crystal; symmetry; system; method; remark; E_vac − E_CBM [eV]; measured
rutile GeO2; P42/mnm; (110) surface, 9.4 Å film; r2SCAN; -; 5.94; -
CGeSi4(010) slab; Cm; t_film = 3.6 Å; PBEsol; -; 4.22; -
In2SeTe; R3m; nanosheet, 1L; PBE+D3(BJ); doubtful; 4.42; -
Cl3Cs2I3Pt(11-20) slab; R3m; t_film = 16.1 Å; PBE; -; 4.79; -
SnGeTe2; C2/m; (11-20) surface, 8.6 Å film; PBEsol; -; 4.09; -
Mo4S3Se5; Cm; nanosheet, 1L; r2SCAN+D3(BJ); doubtful; 3.99; -
ilmenite-type zinc tin trioxide(10-11) slab; R-3; t_film = 8.8 Å; PBEsol; -; 5.70; -
boron monophosphide; -; nanosheet; r2SCAN; -; 4.18; -
Bi2S3; R-3m; sheet, 2 layers; r2SCAN+D3(BJ); -; 5.23; -
MgTe; P63mc; (10-10) surface, 3.9 Å film; HSE06@PBE; -; 2.68; -
4H-carborundum(10-10) slab; -; 5.4-Å-thick slab passivated with hydrogen; WC; -; 2.02; -
A-type Y2O3; P-3m1; (11-20) surface, 5.5 Å film; HSE06@PBE; -; 1.45; Y2O3 (Ia-3): electron affinity = 1.84 eV